Compound	Symmetry	System	Functional	Remark	Result
LaP$_{12}$Ru$_{4}$	Im$\bar{3}$	geometry optimized at the r²SCAN level	r2SCAN	-	product ρλ of resistivity and mean free path (constant mean free path) 50.6 ×10⁻¹⁶ Ω m²
an As dangling bond (backed by two Ga and one As) near the interface of Al2O3 on As-terminated GaAs(001)	-	1.2 Å into the GaAs from interface 1, the upper As-terminated (001) face of GaAs against Al2O3, total charge +1, reaction: As-H + H in a bond of the channel → bare As + H2	HSE06 + transition-state theory with a kT/h prefactor	one path at one site in one model; a route with other bond changes is lower; the bonds that change differ from those named; an end point may not be fully relaxed; not checked against measurements	log10 of the zero-point-corrected forward rate per second (at 125 °C) -13.3; log10 of the zero-point-corrected forward rate per second (at 400 °C) -2.3; log10 of the zero-point-corrected reverse rate per second (at 125 °C) 6.2; log10 of the zero-point-corrected reverse rate per second (at 400 °C) 9.2
underdense amorphous InGaZnO$_{4}$ of density 5.53 g/cm³	-	O atom (bonded to 1 Ga and 2 Zn; 3.69 Å from the defect) at an O vacancy (charge 0; the missing O was bonded to 2 Ga and 2 Zn; nearest metals Ga at 1.2 Å, Zn at 1.8 Å, Zn at 1.9 Å, Ga at 2.6 Å and Ga at 2.9 Å)	r2SCAN	not checked against measurements; a learned potential made the glass; with the core hole its sign may differ	initial-state O 1s binding-energy shift (relative to its element's mean in the defect-free film) 0.09 eV; initial-state O 1s binding-energy shift (relative to the same atom without the defect) 0.01 eV
clean (100) surface of silicon with buckled dimers in a p(2×2) arrangement	-	one impact of a neutral 15 eV Ar atom, perpendicular incidence, nominal impact point 0.1 Å from the topmost Si, incidence axis 0.10 Å from Si in the top layer and 1.82 Å from Si 1.4 Å below that layer, T$_{s}$ = 0 K, depth zero at the host's topmost atom and increasing into the bulk	r2SCAN molecular dynamics	one trajectory, not a mean	gain in potential energy (at 1.3 fs) 0.01 eV; gain in potential energy (at 8.9 fs) 0.18 eV; gain in potential energy (at 16.7 fs) 1.03 eV; gain in potential energy (at 24.9 fs) 3.13 eV; gain in potential energy (at 32.5 fs) 5.77 eV; gain in potential energy (at 36.9 fs) 4.81 eV
gas-phase reaction InH2I → InH + HI	-	-	ωB97M(2)//PBE0-D3(BJ)	not checked against measurements	reaction enthalpy at 298 K 152.7 kJ/mol
loss of neutral SH from gas-phase Al(SH)⁻ to give Al⁻	-	-	ωB97M-V//ωB97X-D3(BJ)	not checked against measurements; more diffuse functions might bind the anion more	dissociation energy at 0 K 3.82 eV
acid-hydrolytic rupture of the Si–N linkage of Si(NHSiH$_{3}$)$_{2}$F-NHSiH$_{3}$ (a molecular model of silicon nitride) by H$_{3}$O⁺ in aqueous media	-	with 3 extra explicit water molecules and 1 M etchant, via an associative route	LC-ωPBE-D3(BJ)/SMD//B3LYP-D4	this method missed its lab check; ωB97M-V's Si-N barriers are far below those from measured etch rates	Gibbs energy barrier at 25 °C (largest rise from the reactants or any minimum reached first) 50.2 kJ/mol; log10 of the Eyring rate per bond in s⁻¹ (25 °C, 1 mol/L of etchant) 4.0
surface-bound CH$_{3}$CHO on aluminum-terminated RuAl(100)	-	-	r2SCAN+rVV10//rev-vdW-DF2	the same calculation in rev-vdW-DF2 missed its lab check	adsorption energy (negative if bound) -1.59 eV; formation energy (against CH4(g), H2O(g) and H2(g)) 1.28 eV
Ru(0001) (clean surface)	-	N atom (in NH2; bonded to 2 H, and to 2 Ru of the surface) of the adsorbed product of the step NH3 → NH2* + H* (NH3 dissociates at a bond to H), 0.99 nm⁻² coverage	RPBE ΔSCF on r2SCAN+rVV10 geometries	not checked against measurements; the product may have lower forms	core-level N 1s binding-energy shift (relative to N bonded to 3 H in gaseous NH3, after adding the adsorbate-free surface's work function) -2.58 eV
near-interface C dangling bond with three Si neighbours in SiO$_{2}$ on the polar 4H-SiC surfaces	-	0.8 Å into the 4H-SiC from interface 2, the C face, (000-1), of 4H-SiC against SiO2, total charge +1, reaction: C-H + H in a bond of the channel → bare C + H2	r2SCAN	one path at one site in one model; an end point may not be fully relaxed; the path dips below its start; the same calculation in HSE06 missed its lab check	energy of the initial state relative to the neutral dangling bond alone, H2 in the gas and a hole at the valence edge of 4H-SiC -1.01 eV
clean monoclinic ZrO$_{2}$($\bar{1}$11)	-	ordered monolayer of the alcohol C18H38O (R-OH → RO* + H*, R = octadecyl, H* on a surface anion), 2.25 molecules per square nanometre, with 1 in the computational cell	r2SCAN+rVV10 on rev-vdW-DF2 geometries	not checked against measurements	reaction energy per molecule (from the uncoated surface and the gas, negative if favourable) -2.98 eV
Si$_{2}$Cl$_{6}$ on the bare tantalum (110) surface	-	molecularly adsorbed at 0.81 per nm²	r2SCAN+rVV10	at best metastable, as a reacted form is lower in r2SCAN+rVV10	deformation energy of the surface 0.08 eV; deformation energy of the adsorbate 0.12 eV; interaction energy of the deformed adsorbate and surface -0.81 eV; nonlocal dispersion term of the adsorption energy -0.60 eV
amorphous HfO$_{2}$, initial OH coverage 6.7 nm⁻², adsorbed HCl amount 6.7 nm⁻²	-	1.20 nm² supercell	r2SCAN+rVV10	a rebuilt layer, which a real surface needn't reach; one patch of a glass that a learned potential made	number of broken back bonds in the cell 8
gas-phase ion-pair formation e⁻ + GeCl2(NMe2) → GeCl2⁻ + NMe2⁺ + e⁻	-	-	r2SCAN-D4//ωB97X-D3(BJ)	not checked against measurements; a ground state's spin is unsure; the ion is taken intact, though it has a lower isomer	thermochemical threshold energy at 0 K 8.35 eV
amorphous In-Ga-Zn oxide (In:Ga:Zn = 1:3:6)	-	Ga atom (bonded to 4 O; 3.27 Å from the defect) at an O vacancy (charge +2; the missing O was bonded to 1 Ga and 3 Zn; nearest metals Zn at 2.1 Å, Zn at 2.4 Å, Ga at 2.5 Å, Ga at 2.9 Å and Zn at 3.2 Å)	r2SCAN	such values missed their lab check; a learned potential made the glass; the structure isn't a minimum in HSE06; includes a lasting rearrangement of the glass	quadrupole coupling C_Q of ⁷¹Ga -15.2 MHz; field-gradient asymmetry η 0.56
Ti$_{3}$AlC–monoclinic HfO$_{2}$–Ti$_{3}$AlC junction with all three layers (001)-oriented	-	Al atom (bonded to 1 O at 1.83 Å and 8 Ti at 2.67 to 3.16 Å; bonded to the added O; 4.1 Å into the electrode from the electrode's outer plane) at interstitial O (4.1 Å into the electrode from the electrode's outer plane) in a stack	PBEsol ΔSCF on r2SCAN geometries	atoms' shifts narrowly missed their lab check; one small model of the interface; the stack's own moments are left out; the frozen core made Al's shifts 12% off in test molecules	core-level Al 2p binding-energy shift (relative to the mean line inside the electrode without the defect) 0.42 eV; initial-state part of the Al 2p shift (relative to the mean line inside the electrode without the defect) 0.31 eV; final-state (screening) part of the Al 2p shift (relative to the mean line inside the electrode without the defect) 0.11 eV
3C-CSi	F$\bar{4}$3m	Sc-for-C substitution, 1×10²⁰ cm⁻³ defects in the +1 charge state, Sc displaced on relaxation into an interstitial–vacancy-like pair, without phonon–carrier scattering	PBEsol (partly with r2SCAN force constants) + T-matrix and Boltzmann transport	the same calculation in r2SCAN missed its lab check on dopants that give free carriers; the defect's scattering is probably a little low; may not be converged in the phonon mesh; from a small supercell, whose images affect the defect strongly	lattice thermal conductivity at 300 K (with only the defect's force-constant change) 187 W/(m K)
an isolated pair of neutral Ni and Rh atoms	-	lowest electronic state found	scalar-relativistic r2SCAN	-	highest occupied orbital energy (0.3 Å apart) -4.06 eV; highest occupied orbital energy (0.35 Å apart) -5.41 eV; highest occupied orbital energy (0.4 Å apart) -5.73 eV; highest occupied orbital energy (0.45 Å apart) -5.50 eV; highest occupied orbital energy (0.5 Å apart) -4.45 eV; highest occupied orbital energy (0.6 Å apart) -4.52 eV
polar orthorhombic (Pca21) HfO2 with uncompensated vacancies on 1.56% of the O sites	-	(111) film at +2% biaxial strain, Hf32O63 cell	PBEsol	not checked against measurements	mean static permittivity (at fixed strain) 24.7; static permittivity normal to the film (at fixed strain) 23.0; mean optical permittivity 5.32; static permittivity along the long axis a (at fixed strain) 21.4; static permittivity along b (at fixed strain) 27.4; static permittivity along the polar axis c (at fixed strain) 25.3
aqueous cleavage of the Si-O bond of Si(C2H5)(OH)2-OSiH3 (a cluster model of a low-k film or a silane's monolayer) by HF2⁻	-	with 3 extra explicit water molecules and 1 M etchant, via an associative route	PBE0-D3(BJ)/SMD//B3LYP-D4	this method missed its lab check; the change with temperature is unreliable; a lower path may exist	log10 of the Eyring rate per bond in s⁻¹ (80 °C, 1 mol/L of etchant) 1.1
Hf$_{0.5}$Zr$_{0.5}$O$_{2}$ (polar orthorhombic Pca2₁) doped with Ga on 6.25% of the cation sublattice and charge-balanced by vacancies on 1.56% of O sites	-	zero external stress, one Hf$_{15}$Zr$_{15}$Ga$_{2}$O$_{63}$ SQS supercell, one domain, index 1 for the long axis and 3 for the polar axis, pointing along P relative to fluorite	HSE06	not checked against measurements	elastic constant C44 78 GPa; elastic constant C55 60 GPa; elastic constant C66 101 GPa
[YF$_{3}$(H$_{2}$O)$_{4}$] (solvent: water)	-	capped octahedral, singlet	B3LYP-D4/C-PCM with 12 explicit outer waters	-	mean bond length from Y to F 2.188 Å; mean bond length from Y to water 2.432 Å; number of hydrogen bonds donated to the outer waters 8; number of hydrogen bonds accepted from the outer waters 6
amorphous SiO2	-	one Xe atom, at one cell's lowest site, centred 3.54 Å from the nearest atom of the undisturbed glass, closest contact Xe to O 3.58 Å	r2SCAN+rVV10	not checked against measurements; a learned potential made the glass	solution energy (from the free gas, negative if bound) -0.46 eV; zero-point correction to the solution energy 0.01 eV
amorphous In-Ga-Zn oxide (In:Ga:Zn = 2:1:2)	-	In atom (neighbours O at 2.03, 2.03, 2.15 and 2.24 Å; nearest metal Zn at 3.01 Å; 2.07 Å from the defect) at an O vacancy (charge +1; the missing O was bonded to 1 In, 1 Ga and 1 Zn; nearest metals Ga at 1.7 Å, Zn at 2.0 Å, In at 2.1 Å, In at 3.3 Å and Zn at 3.4 Å)	HSE06 on r2SCAN geometries	not checked against measurements; a learned potential made the glass; the structure isn't a minimum in HSE06; this method's Ga and In couplings were 30 to 70% too small in two measured radicals; the isotropic part lacks core polarization; this form is never the stable one in HSE06	isotropic ¹¹⁵In hyperfine coupling 209 MHz; principal ¹¹⁵In hyperfine value (smallest in size) 174 MHz; principal ¹¹⁵In hyperfine value (middle in size) 177 MHz; principal ¹¹⁵In hyperfine value (largest in size) 277 MHz
bare W(110) slab	-	reaction Hf(OtBu)4 → C16H35HfO4* + H* (by C-H scission; Hf(OtBu)4 = tetrakis(tert-butoxo)hafnium) at a full inhibitor layer of acetylacetone (enol) (bound by Hacac → C5H7O2* + ½ H2; 2.7 per nm²), less one molecule per cell,, cell footprint 1.48 nm², gas pressure set to 10 Pa	transition-state theory on optB88-vdW//r2SCAN+rVV10	not checked against measurements; with estimated vibrations	log10 of the reverse rate constant in s⁻¹ (250 °C) 7.0; log10 of the reaction probability per collision (250 °C) -4.1
a-Si$_{3}$N$_{4}$ surface bearing 4.3 NH$_{2}$ groups and 4.3 NH groups per nm²	-	reaction N-H* + Ru(EtCp)(dmpd) → N-Ru(dmpd)* + EtCpH (Ru(EtCp)(dmpd) = (2,4-dimethylpentadienyl)(ethylcyclopentadienyl)ruthenium) at a full inhibitor layer of acetylacetone (enol) (bound by Hacac + NH2* → C5H7O2* + NH3; 3.4 per nm²), less one molecule per cell,, surface cell area 1.16 nm²	r2SCAN+rVV10	not checked against measurements; its edge-sharing tetrahedra may be unusually reactive; one patch of a glass that a learned potential made; the slab has a lower form	reaction energy (from the separated reactants to the separated products) 2.42 eV
cubic O$_{3}$Y$_{2}$	-	Cu at an interstitial site	HSE06	a lower state may be missing; the carriers may be the host's own; less sure for a partly filled d or f shell; a charge may not be stable; the host's gap may be too narrow; this method missed its lab check	transition level above valence band (+3/+2) 0.29 eV; transition level below conduction band (+3/+2) 5.37 eV
interstitial hydrogen in amorphous gallium zinc oxide (Ga:Zn = 1:1)	-	averaged over samples, E$_{F}$ at the CBM, relative to ½H$_{2}$	DD-PBE0	a learned potential made the glass; the activation energy is too high, to judge by measurements	lowest formation energy plus long-range migration barrier (charge +1) 1.42 eV
the reaction MoO2Cl* → MoOCl* + O* on Mo(111)	-	-	RPBE//rev-vdW-DF2	this method puts whole depositions too far uphill	reaction energy (each species adsorbed separately) 0.42 eV
rutile-phase TiO$_{2}$ containing 2 Al in place of Ti and 1 vacant O site per 8 formula units	-	lowest arrangement found, (101) film strained 50% of the way to the lattice of IrO2, space group P1, the ideal rutile cell's axes, single domain at 0 K and fixed strain	r2SCAN+rVV10 with PBEsol's Born charges and ε∞	this method missed its lab check; r2SCAN+rVV10 missed a lab check of how strain shifts anatase's soft mode; undoped rutile TiO2 comes out much too soft	polarization induced by 1 MV/cm (normal to the film, in the softer sense) 5.22 μC/cm²; energy density stored at 1 MV/cm (normal to the film, in the softer sense) 2.60 J/cm³
CH2N(CH2)CHC(CH2)O adsorbed on Cu(111)	-	-	rev-vdW-DF2	this method missed its lab check	formation energy (against CH4(g), H2O(g), NH3(g) and H2(g)) 7.01 eV
O interstitial in a TiN(001)/amorphous Al$_{2}$O$_{3}$/TiN(001) stack with 5.2 additional O per nm²	-	2.1 Å from the terminating plane of the electrode at interface 2, density per area 8.6×10¹³ cm⁻²	r2SCAN	one site in one model; the defect moves or rebonds away from this site; includes another atom's leaving its site	number of Bader electrons that the electrode gains from the defect -1.49; length of the O atom's shortest bond, to Al 1.87 Å; Bader charge of the O atom -1.40 e